First-principles data

At the PBE+U level, wakefieldite (yttrium vanadate) (remark: the highest polar mode's) shows a long-wavelength transverse optical (TO) phonon frequency of 788 cm-1.